Computed values

Br on the S site (BrS) (site 2 of 2) in In2S2Se (Cc, No. 9) (25% Br substitution) was studied in DFT-PBEsol, where its length of lattice vector a equals 11.81 Å, its unit-cell parameter b equals 6.810 Å, its lattice parameter c equals 7.190 Å, its avg. dopant–NN distance (4 neighbors) equals 2.974 Å and its atomic volume change ΔΩ/Ω0 equals 7.207 %.